First-principles data

crystal & symmetry & case & theory & remark & result \\
\hline
gaseous Mo(N2)⁺ & - & sextet, cation of: (dinitrogen)molybdenum & ωB97X-D3(BJ) & - & harmonic wavenumber of normal mode 1 of 4 in order of increasing frequency 201 1/cm; harmonic wavenumber of normal mode 2 of 4 in order of increasing frequency 204 1/cm; harmonic wavenumber of normal mode 3 of 4 in order of increasing frequency 224 1/cm; harmonic wavenumber of normal mode 4 of 4 in order of increasing frequency 2475 1/cm \\
gas-phase reaction Hf(CH3O)(MeCp)2(CH3) + HOSiH2OSiH2OH → Hf(OSiH2OSiH2OH)(CH3O)(MeCp)(CH3) + MeCpH & - & second reactant: a molecular model of a pair of neighbouring silanols; surface modeled: silica; MeCpH: 1-methylcyclopentadiene & transition-state theory with Eckart tunneling on ωB97M-V//ωB97X-D3(BJ) & not checked against measurements; a proton relay through the neighboring OH wasn't searched, and can be far lower & log₁₀[k∞(100 °C)/(cm³ molec⁻¹ s⁻¹)] -21.3; log₁₀[k∞(200 °C)/(cm³ molec⁻¹ s⁻¹)] -20.6; log₁₀[k∞(300 °C)/(cm³ molec⁻¹ s⁻¹)] -20.0; log₁₀[k∞(400 °C)/(cm³ molec⁻¹ s⁻¹)] -19.6 \\
surface step RuCl(CO)2(ads) → RuCl(CO)(ads) + CO(ads) on CsCl-structured RuSi(110) with mixed Ru/Si termination & - & - & r2SCAN+rVV10//rev-vdW-DF2 & the same calculation in rev-vdW-DF2 missed its lab check & activation barrier relative to the adsorbed reactant 0.90 eV \\
amorphous In-Ga-Zn oxide (In:Ga:Zn = 3:2:1) & - & In atom (neighbours O at 2.08, 2.15, 2.15, 2.27 and 2.55 Å; nearest metal Zn at 3.13 Å; 2.15 Å from the defect) with the most spin in its sphere at an O vacancy (charge +1; the missing O was bonded to 2 In and 2 Ga; nearest metals In at 2.1 Å, Ga at 2.3 Å, In at 2.3 Å, Ga at 2.4 Å and In at 3.0 Å) & HSE06 on r2SCAN geometries & a learned potential made the glass; it may ionize in a larger cell; this form is never the stable one in HSE06 & Ns↑ − Ns↓ in the atom's PAW sphere 0.134 electrons; atomic p spin population (PAW sphere) 0.055 electrons; on-site d spin population (PAW sphere) 0.005 electrons \\
4H-silicon carbide & P63mc, no. 186 & Mn substituting for Si, k configuration on the Si sublattice, M(q = 0) = 3 μ_B, M(q = -1) = 4 μ_B & DD-r2SCAN & such values missed their lab check & E(q = 0, Req of q = -1) − E(q = 0, Req of q = 0) 0.34 eV; S (q = 0, from the q = -1 geometry) 4.4; effective mode energy in charge state 0, one-dimensional 0/-1 configuration coordinate 67 meV; E(q = -1, Req of q = 0) − E(q = -1, Req of q = -1) 0.37 eV; S (q = -1, from the q = 0 geometry) 4.7; effective mode energy in charge state -1, one-dimensional 0/-1 configuration coordinate 72 meV \\
gas-phase reaction Hf(NHtBu)4 → Hf(NH2)(NHtBu)3 + Me2C=CH2 & - & - & ωB97M-V//PBE0-D3(BJ) & not checked against measurements & enthalpy of activation, ΔH‡, at T = 298 K for one step 291.6 kJ mol⁻¹; one-step activation free energy at 298 K and 1 bar 291 kJ mol⁻¹; one-step activation free energy at 500 K and 1 bar 290 kJ mol⁻¹; one-step activation free energy at 700 K and 1 bar 289 kJ mol⁻¹ \\
amorphous In-Ga-Zn oxide (In:Ga:Zn = 5:1:3) & - & metal atom (of those within 4 Å) whose 1s level changes most at an O vacancy (charge +2) & LAK ΔSCF on r2SCAN geometries & not checked against measurements; a learned potential made the glass; without the cell's charged background, about 0.2 eV higher per unit of positive charge; some sites aren't minima in HSE06; some sites include a lasting rearrangement of the glass & mean shift in In 3d core-electron binding energy (ΔCEBE) across 10 sites where the atom is indium, measured from that element's average in the defect-free film 0.37 eV; minimum In 3d core-level shift (CLS) across 10 In sites, referenced to the mean In binding energy in the defect-free film 0.08 eV; In 3d binding energy minus its mean over In atoms in the defect-free film, highest of 10 sites where the atom in question is In 1.07 eV \\
t-zirconium oxide & - & Pt substituting for Zr & HSE06 & - & shortest Pt–O bond length, q = +6 1.87 Å; displacement of Pt from the lattice site in charge state +6 0.37 Å; shortest Pt–O bond length, q = +5 1.90 Å; displacement of Pt from the lattice site in charge state +5 0.36 Å; shortest Pt–O bond length, q = +4 1.91 Å; displacement of Pt from the lattice site in charge state +4 0.36 Å \\
interstitial H in amorphous In-Ga-Zn oxide (In:Ga:Zn = 1:3:2) & - & 168-atom sample no. 6 & DD-PBE0 + transition-state theory with r2SCAN prefactors & a learned potential made the glass; the activation energy is too high, to judge by measurements & log10 of the defect diffusion coefficient in cm²/s at 100 °C, with the Fermi level at the CBM and trapping at charge -1 -20.8; log10 of the defect diffusion coefficient in cm²/s at 200 °C, with the Fermi level at the CBM and trapping at charge -1 -16.5; log10 of the defect diffusion coefficient in cm²/s at 300 °C, with the Fermi level at the CBM and trapping at charge -1 -13.7; log10 of the defect diffusion coefficient in cm²/s at 400 °C, with the Fermi level at the CBM and trapping at charge -1 -11.8 \\
Si dangling bond (backed by three N) near the interface of SiO2 on Si3N4 (model 2) & - & 5.4 Å into the a-Si3N4 from interface 1 & HISS & one site in one model; the defect moves or rebonds away from this site; the same calculation in HSE06 missed its lab check & defect level (+1/-1) above EV of a-Si3N4 2.05 eV \\
zirconium mononitride & Fm-3m, no. 225 & W_i diffusion & r2SCAN & not checked against measurements & activation energy for migration in three dimensions 1.71 eV; E_sol of W at the highest saddle point (μ_W = E_bulk) 12.43 eV \\
(101) face of alpha-cristobalite SiO2 carrying 4.9 hydroxyls per square nanometre as single silanols & - & C atom (in a molecule with no bond to the surface; bonded to H and 2 N; C-N 1.33 Å) of intact adsorbed 1,2,4-triazole, 0.61 nm⁻² coverage & PBEsol ΔSCF on r2SCAN+rVV10 geometries & not checked against measurements & core-level C 1s binding-energy shift (relative to C bonded to H and 2 N in gaseous triazole, 1.32 and 1.34 Å from its heavy neighbours) 0.16 eV \\
Ga-Zn-O in the amorphous phase (Ga:Zn at. ratio 1:1) & - & O atom (bonded to 2 Ga and 1 Zn; 3.56 Å from the defect) at interstitial H (charge -1; as H on metal; nearest metals Ga at 1.6 Å, Ga at 2.2 Å, Ga at 3.0 Å, Zn at 3.1 Å and Zn at 3.3 Å) & LAK on r2SCAN geometries & such values missed their lab check; a learned potential made the glass; usually not the lowest form at this charge & ¹⁷O quadrupole coupling constant (C_Q) 5.06 MHz \\
gaseous VOCl3 & - & name: trichlorooxovanadium & binary-encounter-Bethe (BEB) theory on Hartree-Fock orbitals with an ωB97M-V threshold & not checked against measurements; Hartree-Fock's electronic state may differ from DFT's & total ionisation cross section σ_ion for 12 eV electrons 0.0115 Å²; total ionisation cross section σ_ion for 15 eV electrons 0.726 Å²; total ionisation cross section σ_ion for 20 eV electrons 3.60 Å²; total ionisation cross section σ_ion for 30 eV electrons 7.73 Å²; total ionisation cross section σ_ion for 50 eV electrons 11.4 Å²; total ionisation cross section σ_ion for 70 eV electrons 12.3 Å² \\
amorphous InGaZnO4 (cooled at 3 K/ps) & - & Zn atom (bonded to 4 O at 1.94 to 2.05 Å), defect-free, quenched sample 8 & HSE06 on r2SCAN geometries & such values missed their lab check; a learned potential made the glass & ⁶⁷Zn C_Q 19.3 MHz \\
hafnium orthosilicate & I41/amd, no. 141 & Bi substituting for Hf, most stable configuration of each charge state & HSE06 & the supercell may bias an open shell's anisotropy; not checked against measurements & rate of change of formation energy with (001) in-plane biaxial tensile strain at charge 0 -143 meV/%; strain coefficient of the formation energy for uniaxial stress along [100], tension positive, charge state q = 0 -68 meV/% \\
gas-phase abstraction Pt(CH3)2(cod) + H → Pt(CH2)(CH3)(cod) + H2 & - & cod: 1,5-cyclooctadiene & PBE0-D3(BJ)//ωB97X-D3(BJ) & the same calculation in ωB97M-V missed its lab check on transition metals' reaction enthalpies & molar reaction enthalpy ΔrH at T = 298 K -24.8 kJ mol⁻¹ \\
gaseous RhCp(NCMe)⁻ & - & doublet, anion of: (acetonitrile)(cyclopentadienyl)rhodium & ωB97X-D3(BJ) & - & E_ZPE 3.478 eV \\
cyclo[C(CH2CH3)(SiH3)CHCHCHCH] adsorbed on Ni/Si-terminated NiSi(010) (axes b < a < c) & - & - & optB88-vdW//rev-vdW-DF2 & the same calculation in rev-vdW-DF2 missed its lab check & E_ads (negative if bound) -2.50 eV; ΔEf (vs. CH4(g), SiH4(g), H2(g)) 4.68 eV \\
gas-phase electron-impact dissociative ionization AlO(OH) + e⁻ → O⁺ + Al(OH) + 2e⁻ & - & - & PBE0-D3(BJ)//ωB97X-D3(BJ) & not checked against measurements & thermochemical threshold at 0 K 17.99 eV \\
wurtzite AlN & P63mc & interstitial Mn & r2SCAN & - & shortest Mn–N bond length, q = +4 1.85 Å; shortest Mn–N bond length, q = +3 1.97 Å; shortest Mn–N bond length, q = +1 2.12 Å; shortest Mn–N bond length, q = -1 2.05 Å \\
metallic rhodium & Fm-3m, no. 225 & substitutional Co (Rh site) at the 1/2⟨110⟩ dislocation of 60° character, dislocation with b = 1/2⟨110⟩ lying along ⟨110⟩ in the (111) slip plane, defect–image distance 8.0 Å along the line & PBEsol & the same calculation in r2SCAN missed its lab check in other metals & defect–dislocation interaction energy, with attraction counted as positive 0.34 eV \\
an interstitial O2 molecule in amorphous In-Ga oxide (In:Ga = 2:1) & - & at a site beside a void where it rests at charge 0 as a triplet O2 molecule, with O bonded to no metal, and O bonded to no metal & HISS & a learned potential made the glass; not checked against measurements, and a related check on crystals missed; one site in one model & effective U of the defect 0.88 eV \\
AlEt3 adsorbed on β-Si3N4(0001) with 6.0 F and 6.0 NH per nm² & - & not dissociated, surface concentration 0.67E14 cm-2 & r2SCAN+rVV10 & at best metastable, as a reacted form is lower in r2SCAN+rVV10 & closest bonding distance of adsorbate Al to surface F 2.12 Å; maximum change in Al–C bond length upon adsorption 0.012 Å \\
(010) surface of MnP-type PtSi after random deposition of 15.0 O atoms per nm² and annealing & - & averaged over 2 configurations, surface cell area 134 Å² & PBEsol + SOC + Boltzmann transport & the same calculation in r2SCAN missed its lab check on pure metals & surface diffuseness 1 − p (0 = fully specular) 0.755; (ρ_film − ρ0)·t/2 for a thick film with two identical surfaces, averaged over current directions 20.96 μΩ cm nm; resistivity size-effect coefficient per surface, Δρ × t, thick-film limit, transport along [100] 19.13 μΩ cm nm; resistivity size-effect coefficient per surface, Δρ × t, thick-film limit, transport along [001] 22.81 μΩ cm nm \\
one F atom filling a single Co vacancy 4.3 Å beneath the Co/Si-terminated (100) facet of CoSi & - & - & RPBE on rescaled rev-vdW-DF2 geometries & the same calculation in rev-vdW-DF2 missed its lab check on pure metals; the clean slab may be magnetic & ΔE_sub for μ(F) = E(HF gas) − ½ E(H2 gas) and μ(Co) = E(FM solid Co) 4.15 eV \\
gas-phase ligand-exchange reaction CuI + AlCl3 → CuCl + AlCl2I & - & - & ωB97X-D3(BJ) & - & molar reaction entropy ΔrS at T = 298 K and p = 1 bar 9.6 J/(mol K); ZPE contribution to the enthalpy of reaction -0.8 kJ mol⁻¹ \\
formation of Al(N(CH3)2)2* and Cl* from Al(N(CH3)2)2Cl* on the Al3Ta(110) slab terminated by Al atoms & - & - & RPBE//rev-vdW-DF2 & - & activation barrier relative to the adsorbed reactant 0.50 eV; ETS relative to the gas-phase reactant -1.06 eV \\
HfI4 on the 0.25 ML hcp-O (2×2) precovered Ru(0001) surface & - & not dissociated, surface concentration 0.99E14 cm-2 & r2SCAN+rVV10 & not checked against measurements; partly dissociated, with a bond stretched by over 18%; a bond of the surface opens & adsorption energy E_ads (negative = exothermic) -4.64 eV \\
the gas-phase dissociation Mo(CO)4(NH3) → Mo(CO)4 + NH3 & - & - & B2GP-PLYP-D3(BJ)//ωB97X-D3(BJ) & not checked against measurements & bond dissociation energy at 0 K 1.36 eV \\
Cu & Fm-3m & Zr on Cu's site & LAK + defect scattering theory & - & residual resistivity increase per at.% of defects, dilute limit 12.3 μΩ cm per at.% \\
gas-phase dissociative electron attachment e⁻ + LaCl3(NCMe) → LaCl3⁻ + MeCN & - & NCMe: acetonitrile & B2GP-PLYP-D3(BJ)//ωB97X-D3(BJ) & not checked against measurements & thermochemical threshold at 0 K -0.24 eV \\